First-principles data

* 4H-SiC, fluorine in an interstitial position, 4H structure, charge state -1, electron-phonon scattering not included, defect density 1e20 cm^-3: HSE06 (partly with r2SCAN force constants) + T-matrix and Boltzmann transport (remark: the same calculation in r2SCAN missed its lab check on dopants that give free carriers; the defect's scattering is probably a little low; from a small supercell, whose images affect the defect strongly) lattice thermal conductivity perpendicular to the c axis at 300 K 335 W m-1 K-1, κL ∥ c at 300 K 287 W m-1 K-1